Simulation summary

According to PET-OMAD-S+D3(BJ) (machine-learned potential), In₃AlAsSb₃ (Cm) has an enthalpy of formation of -0.03 eV atom⁻¹.

According to r²SCAN+SOC, HfAgPtZn (I4̄m2) has an enthalpy of formation of -0.50 eV atom⁻¹.